{"formula": "Mg3Rh4Al", "sg": "P4/mmm", "xc": "DFT-r2SCAN", "cell length a [Å]": 3.044, "c-axis lattice parameter [Å]": 12.36, "volumetric mass density [g/cc]": 7.418, "nearest-neighbor distance averaged over all atoms [Å]": 2.628}
{"formula": "monoclinic GaAl₂Zr₆C₃", "sg": "C2/m", "xc": "DFT-r2SCAN", "cell length a [Å]": 5.752, "b-axis lattice constant [Å]": 9.962, "c-axis lattice parameter [Å]": 7.441, "volumetric mass density [g/cc]": 5.699, "nearest-neighbor distance averaged over all atoms [Å]": 2.476, "angle β between the conventional lattice vectors a and c [degrees]": 104.9}
{"formula": "monoclinic InSbTe₂", "sg": "Cm", "xc": "DFT-PBEsol", "cell length a [Å]": 7.429, "b-axis lattice constant [Å]": 4.299, "c-axis lattice parameter [Å]": 8.311, "volumetric mass density [g/cc]": 6.456, "nearest-neighbor distance averaged over all atoms [Å]": 3.102, "mean nearest-neighbour (NN) distance of antimony for a coordination number of 6 [Å]": 3.074}
{"formula": "orthorhombic SnLi₂O₃", "sg": "Cmmm", "case": "+2.4% strain applied along the [100] axis", "xc": "DFT-HSE06", "cell length a [Å]": 4.247, "b-axis lattice constant [Å]": 9.420, "c-axis lattice parameter [Å]": 3.120, "volumetric mass density [g/cc]": 4.806, "nearest-neighbor distance averaged over all atoms [Å]": 1.985, "minimum distance from O to its nearest neighbors [Å]": 1.933, "lab value": "unstrained SnLi2O3 (β, C2/c): density = 4.98 g/cm³ (single crystal, X-ray density, X-ray diffraction)"}
{"formula": "cubic Mg₂SiO₄", "sg": "Fd3̄m", "xc": "DFT-r2SCAN", "cell length a [Å]": 8.062, "volumetric mass density [g/cc]": 3.567, "nearest-neighbor distance averaged over all atoms [Å]": 1.778, "lab value": "a = 8.076 Å (γ (spinel), 300 K, X-ray diffraction), density = 3.559 g/cm³ (γ, ringwoodite, spinel, 298 K)"}
{"formula": "ZnCdSn2P2As2", "sg": "C2", "case": "+2% uniaxial strain along [001]", "xc": "DFT-r2SCAN", "cell length a [Å]": 8.352, "b-axis lattice constant [Å]": 11.65, "c-axis lattice parameter [Å]": 5.978, "volumetric mass density [g/cc]": 5.100, "nearest-neighbor distance averaged over all atoms [Å]": 2.482, "minimum distance from Sn to its nearest neighbors [Å]": 2.540}
{"formula": "monoclinic Sn₂PbMgTe₄", "sg": "P2/m", "case": "(001) biaxial strain, ε = +1.5%", "xc": "DFT-r2SCAN", "cell length a [Å]": 7.834, "b-axis lattice constant [Å]": 4.546, "c-axis lattice parameter [Å]": 7.684, "volumetric mass density [g/cc]": 6.318, "nearest-neighbor distance averaged over all atoms [Å]": 3.130, "minimum distance from Pb to its nearest neighbors [Å]": 3.208}
{"formula": "D019 Fe3Sn", "sg": "P63/mmc", "xc": "DFT-r2SCAN", "cell length a [Å]": 5.484, "c-axis lattice parameter [Å]": 4.353, "volumetric mass density [g/cc]": 8.384, "nearest-neighbor distance averaged over all atoms [Å]": 2.545, "distance from Fe to its farthest first-shell neighbor [Å]": 3.007, "lab value": "a = 5.458, c = 4.361 Å (Ni3Sn type (D0_19), X-ray diffraction)"}
{"formula": "orthorhombic AlGaSc", "sg": "Pmma", "xc": "DFT-r2SCAN", "cell length a [Å]": 4.372, "b-axis lattice constant [Å]": 3.227, "c-axis lattice parameter [Å]": 7.572, "volumetric mass density [g/cc]": 4.404, "nearest-neighbor distance averaged over all atoms [Å]": 2.670}
{"formula": "HfV2MoO6", "sg": "R3", "xc": "DFT-r2SCAN", "remark": "doubtful: two programs disagree under PBEsol", "cell length a [Å]": 5.161, "c-axis lattice parameter [Å]": 14.52}
{"formula": "orthorhombic Cu₂SiSe₃", "sg": "Imm2", "case": "at 2 gigapascals", "xc": "DFT-r2SCAN", "cell length a [Å]": 3.851, "b-axis lattice constant [Å]": 11.45, "c-axis lattice parameter [Å]": 5.490, "volumetric mass density [g/cc]": 5.377, "nearest-neighbor distance averaged over all atoms [Å]": 2.309, "minimum distance from Si to its nearest neighbors [Å]": 2.246, "lab value": "Cu2SiSe3 (β, monoclinic, Cc) at ambient pressure: density = 5.237 g/cm³ (X-ray density)"}
{"formula": "tetragonal Al₂NaKSi₂", "sg": "P4mm", "xc": "DFT-r2SCAN", "cell length a [Å]": 4.160, "c-axis lattice parameter [Å]": 8.076, "volumetric mass density [g/cc]": 2.046, "nearest-neighbor distance averaged over all atoms [Å]": 2.779}